Na–Se pair (neutral atoms, isolated), lowest electronic state found, head-on collision, by centre-of-mass energy
functional: scalar-relativistic Hartree-Fock
remark: not checked against measurements
distance of closest approach (at 1 eV): 1.963 Å
distance of closest approach (at 3 eV): 1.786 Å
distance of closest approach (at 10 eV): 1.502 Å
distance of closest approach (at 30 eV): 1.185 Å
distance of closest approach (at 100 eV): 0.894 Å
distance of closest approach (at 300 eV): 0.678 Å

an extra Zn atom in hydrogenated amorphous silicon carbonitride (SiCN:H) with 21% H, charge 0, mean over cells
functional: r²SCAN
remark: not checked against measurements; the glass is a bond-switching model; the guest binds to a flaw of the glass in some cells; may be too low, as a lower state was found; an electronic state is unsure; a lower path may be missing
barrier to migrate 10 Å from its lowest site: 3.16 eV

cubic AlOs in Pm$\bar{3}$m, randomly located osmium vacancy defects (V_Os), 6.1 per 100 lattice sites, or 12% of the Os sites, atoms at rest, averaged over directions
functional: PBEsol + Kubo-Greenwood
remark: not checked against measurements; spin-orbit coupling, which is left out, would probably raise it
residual resistivity: 47.4 μΩ cm
residual resistivity per defect concentration: 7.7 μΩ cm per % of sites

cubic Ir in Fm$\bar{3}$m, freestanding (111) thin film (t = 1.11 nm), 5 atomic layers, with 7.8 F atoms/nm² adsorbed in an ordered layer on the top face
functional: RPBE on rescaled r2SCAN geometries
remark: this method missed its lab check on elements' work functions
work function (mean of the top and bottom faces): 6.32 eV

cubic Rh in Fm$\bar{3}$m, substitutional Al on the Rh site at the (111) intrinsic stacking fault
functional: PBEsol on r2SCAN geometries
remark: not checked against measurements
segregation energy (on the site nearest the fault plane, negative if bound): -0.154 eV

a-GaZnO (Ga:Zn = 5:1), Ga atom (neighbours O at 1.82, 1.90, 1.91 and 1.92 Å; nearest metal Ga at 3.04 Å; 1.59 Å from the defect) at an O vacancy (charge +1; the missing O was bonded to 3 Ga; nearest metals Ga at 1.6 Å, Ga at 2.0 Å, Ga at 2.1 Å, Zn at 3.1 Å and Ga at 3.1 Å)
functional: r²SCAN
remark: a learned potential made the glass; this form is never the stable one in HSE06
net s spin on the atom (in its PAW sphere): 0.007 electrons
net p spin on the atom (in its PAW sphere): 0.008 electrons
net d spin on the atom (in its PAW sphere): 0.006 electrons

Mg/Si co-substituted GaN in the layered hexagonal phase, kept flat, with cation-site fractions of 12.5% and 12.5%, respectively, stress-free, one quasi-random Ga36Mg6Si6N48 cell
functional: GGA-PBEsol
remark: not checked against measurements
energy relative to the wurtzite phase: 396.1 meV per formula unit

a 3-atom Cu cluster on graphene, lowest flat-lying form
functional: r2SCAN+rVV10
shortest Cu-Cu distance within the cluster: 2.34 Å
shortest distance to a surface C atom: 2.24 Å
net Bader charge on the cluster: 0.75 e
net Hirshfeld spin moment on the cluster: 0.0 μB
adhesion energy against the free cluster frozen in this shape (positive if bound): 1.11 eV

the aqueous half-reaction [MoO(OH)(H2O)4]²⁺ + e⁻ ⇌ [Mo(OH)3(H2O)3]⁺
functional: r2SCAN-D4/SMD//B3LYP-D4 with no outer waters and a literature proton hydration energy
remark: the same calculation in ωB97M-V/SMD missed its lab check; the method's mean absolute error on like measurements is 0.26 V
standard reduction potential vs SHE: 0.04 V

gas-phase reaction PH2(NEtMe) → PH2(NHMe) + C2H4
functional: CCSD(T)//PBE0-D3(BJ)
remark: not checked against measurements
activation enthalpy at 298 K (one step): 285.2 kJ/mol

one Cu atom on free-standing pristine monolayer h-BN
functional: r2SCAN+rVV10
remark: not checked against measurements
barrier to pass through the sheet from where it lands: 6.47 eV

freestanding HfO$_{2}$ membrane with (100) faces and 6 cation layers, derived from the polar oIII polymorph (Pca2_1), polar axis c, 2×1 cell, bare
functional: r2SCAN+rVV10
remark: not checked against measurements
surface energy (mean of both faces): 1.99 J/m2
energy relative to the bulk monoclinic (P21/c) phase: 566.8 meV per cation
energy of the crystal that it was cut from relative to the bulk monoclinic (P21/c) phase: 44.8 meV per cation
magnitude of the difference between its faces' vacuum levels: 0.00 eV

oxygen-deficient wurtzite Zn$_{0.67}$Mg$_{0.33}$O (4.17% of O sites vacant, no charge compensation), stress-free, one quasi-random Zn32Mg16O46 cell, single domain
functional: LDA
remark: the same calculation in r2SCAN+rVV10 missed its lab check
piezoelectric constant d33: 15.3 pm/V
piezoelectric constant d31: -6.7 pm/V
piezoelectric constant d15: -9.6 pm/V
piezoelectric constant d33,f of a clamped film (along c): 7.78 pm/V

amorphous 1:3:2 indium-gallium-zinc oxide, Ga atom (bonded to 4 O; 3.88 Å from the defect) at interstitial H (charge -1; as a hydroxyl; nearest metals Zn at 2.2 Å, Ga at 2.5 Å, Ga at 2.7 Å, In at 2.8 Å and Ga at 3.0 Å)
functional: r²SCAN
remark: such values missed their lab check; a learned potential made the glass; it may ionize in a larger cell; metals trap two of the electrons, and in HSE06 such forms are almost never as stable as charge +1; includes a lasting rearrangement of the glass
quadrupole coupling C_Q of ⁷¹Ga: -15.1 MHz
field-gradient asymmetry η: 0.57

the gas-phase reaction Sb(NMe2)3 + H2O → Sb(NMe2)2(OH) + HNMe2
functional: ωB97M(2)//PBE0-D3(BJ)
remark: not checked against measurements; the barrier from the reactants' complex may be much higher
activation enthalpy at 298 K (one step, from separated reactants): 22.8 kJ/mol

clean (111) surface of copper, reaction HfI4 → HfI3* + I*, 0.88 nm² cell
functional: r2SCAN+rVV10
remark: this method missed its lab check on barriers
activation barrier (from the adsorbed state): 0.20 eV
transition-state energy (relative to the separated reactants): -2.63 eV

regular Si-Si bond near the SiO$_{2}$/Si$_{0.5}$Ge$_{0.5}$(001) interface with Si$_{0.5}$Ge$_{0.5}$ strained to Si, 1.6 Å into the Si0.5Ge0.5 from interface 1, total charge 0, reaction: among the atoms of Si-Si + H2O, a step that breaks Si-Si and O-H and forms Si-O, Si-H and Si-O
functional: r2SCAN+rVV10
remark: one path at one site in one model; a more direct path may be much lower; not checked against measurements
energy of the transition state relative to the neutral site alone and H2O in the gas: 1.93 eV

clean (110) surface of molybdenum, reaction SiH2(NEt2)2 → C8H21N2Si* + H* (by C-H scission; SiH2(NEt2)2 = bis(diethylamino)silane) at a full inhibitor layer of (dimethylamino)trimethylsilane (bound by SiMe3(NMe2) → SiC5H14N* + ½ H2; 2.0 per nm²), 1.54 nm² cell
functional: r2SCAN+rVV10
remark: not checked against measurements; the inhibitors move aside, over an unknown barrier
transition-state energy (relative to the separated reactants): 0.55 eV
activation barrier (from the adsorbed state): 1.14 eV
shift of the transition-state energy by the inhibitor (inhibited less uninhibited surface, each at its best site): 3.50 eV
reaction energy (from the separated reactants to the adsorbed products): -0.75 eV

amorphous InGaZnO$_{4}$ quenched at 3 K/ps, O atom (neighbours Zn at 1.91 Å (which has 4 O), Ga at 1.92 Å (5 O), In at 2.13 Å (6 O)), defect-free, quenched sample 2, 1 eV broadening, energy scale calibrated to ZnO's measured peak
functional: r2SCAN with half a core hole
remark: such values missed their lab check; a learned potential made the glass
onset of the O K-edge absorption (where the cross-section reaches 0.25 Mb): 531.96 eV
centroid of the O K-edge absorption (over 528 to 548 eV): 538.63 eV
peak energy of the O K-edge absorption (1st of 3 peaks): 534.2 eV
peak energy of the O K-edge absorption (2nd of 3 peaks): 537.2 eV
peak energy of the O K-edge absorption (3rd of 3 peaks): 540.6 eV

a-Al$_{2}$O$_{3}$ (7.2 OH/nm²), tetrakis(dimethylamido)hafnium adsorbed on a full inhibitor layer of acetylacetone (enol) (bound by Hacac + OH* → C5H7O2* + H2O; 3.6 per nm²), less one molecule per cell,, 1.11 nm² cell
functional: r2SCAN+rVV10
remark: one patch of a glass that a learned potential made; the slab has a lower form
shortest distance from the molecule's H to an inhibitor's H: 2.00 Å
height of the precursor's Hf above the undisturbed layer's top heavy atom: 0.9 Å
net Bader charge of the adsorbed molecule: 0.02 e

freestanding Hf$_{0.5}$Zr$_{0.5}$O$_{2}$ membrane with (101) faces and 8 cation layers, derived from the polar oIII polymorph (Pca2_1), polar axis c, Hf and Zr in alternate planes, with 1 × (OH⁻ added on the positive face and H⁺ added on the negative face) per 37 Å² cell
functional: r2SCAN on r2SCAN+rVV10 geometries
remark: not checked against measurements
surface energy (mean of both faces, relative to the crystal and free H2O at 0 K): 1.26 J/m2
energy relative to the bulk monoclinic (P21/c) phase and free H2O at 0 K: 416.0 meV per cation
energy of the crystal that it was cut from relative to the bulk monoclinic (P21/c) phase: 54.6 meV per cation
energy change from the bare film (per pair of charges put on the faces, taking up H2O, negative if favorable): -3.181 eV

gas-phase dissociative electron attachment e⁻ + Si(OEt)3 → Si(OEt)2 + OEt⁻
functional: r2SCAN-D4//ωB97X-D3(BJ)
remark: not checked against measurements
thermochemical threshold energy at 0 K: 1.38 eV

c-In$_{2}$O$_{3}$, O-O pair (O$_{i}$–O$_{i}$), charge -2, atom: In with 7 O at 2.14 to 2.27 Å, 2.1 Å from the defect
functional: r2SCAN ΔSCF
remark: such values missed their lab check, which had only other elements
core-level In 3d binding-energy shift (relative to the same site in the perfect crystal): -0.44 eV
core-level In 3d binding-energy shift (relative to the mean over In's sites in the perfect crystal): -0.42 eV
initial-state part of the In 3d shift (relative to the same site in the perfect crystal): -0.48 eV
final-state (screening) part of the In 3d shift (relative to the same site in the perfect crystal): 0.04 eV

a-Si$_{3}$N$_{4}$ with an areal density of 4.3 per nm² for NH$_{2}$ and 4.3 per nm² for NH, reaction N-H* + Ru(EtCp)2 → N-Ru(EtCp)* + EtCpH (Ru(EtCp)2 = bis(ethylcyclopentadienyl)ruthenium) at a full inhibitor layer of acetic acid (bound by AcOH + NH2* → C2H3O2* + NH3; 4.3 per nm²), less one molecule per cell,, 1.16 nm² cell
functional: optB88-vdW//r2SCAN+rVV10
remark: not checked against measurements; its edge-sharing tetrahedra may be unusually reactive; one patch of a glass that a learned potential made; the separated products may be too high; the slab has a lower form
reaction energy (from the separated reactants to the separated products): 2.30 eV